| compound | system | functional | remark | absolute IR intensity A per cell (E-field perpendicular to the surface) [km/mol] |
|---|---|---|---|---|
| a-SiO₂ with 4.1 surface OH sites per nm² | band of the bend of OH bonded to Si (mixed with the motion of the slab's own bonds; the 3rd highest in wavenumber of 3 such; one mode per cell) at the reacting site after the step O-H* + O-MoCl4* → (O)2MoCl3* + HCl (earlier: MoCl5 binds at O-H and loses Cl as HCl), cell covering 1.5 square nanometres | rev-vdW-DF2 | not checked against measurements; one small patch, and a learned potential made the glass; another conformer than in r2SCAN+rVV10; the product may have lower forms | 2.9 |